At the PBEsol level, Co2 Cu1 Nb3 [P-3m1] shows a bulk modulus of 201 GPa.
According to PET-OMat-S+D3(BJ) (machine-learned potential), Ag2ZnSiSe2S2 [Pc] has a bulk modulus of 62 GPa.
At the HSE06 level, Ga2 Mg1 Ru2 Zn1 [P-3m1] shows a bulk modulus of 148 GPa.
According to HSEsol, Sr3AsClBr2 [P4/mmm] has a bulk modulus of 34 GPa.
At the BEEF-vdW level, Al2 Ru3 Ti1 [P-3m1] shows a bulk modulus of 204 GPa.
According to PET-OMat-S (machine-learned potential), C3 Ge2 Si3 Sn4 [Cm] has a bulk modulus of 76 GPa.
At the PET-OMat-S (machine-learned potential) level, Co1 Fe7 [Fm-3m] shows a bulk modulus of 59 GPa.
At the PBEsol level, Fe1 Nb10 Re1 [I4/mmm] shows a bulk modulus of 196 GPa.
At the PBEsol level, Nb2PdSi2 [Immm] shows a bulk modulus of 209 GPa.
According to PBEsol, Ta2TiCN2 [Ama2] has a bulk modulus of 280 GPa.
At the PET-OMat-S (machine-learned potential) level, Hf2 N1 Tl1 [P63/mmc] shows a bulk modulus of 136 GPa.
At the PBEsol level, Al4 Sc1 Ta1 [F-43m] shows a bulk modulus of 124 GPa.
According to PBEsol, Al3N2P [I-4m2] has a bulk modulus of 146 GPa.
At the PBEsol level, Ti3 W2 Zn1 [Cmmm] shows a bulk modulus of 169 GPa.
At the PBEsol level, B2 N1 P1 [P-4m2] shows a bulk modulus of 232 GPa.
According to PET-OMAD-S+D3(BJ) (machine-learned potential), Hf1 Pt3 S3 Se5 [Pm] (remark: doubtful: it relaxed to a cell whose proportions differ from the given one's by over 8%) has a bulk modulus of 61 GPa.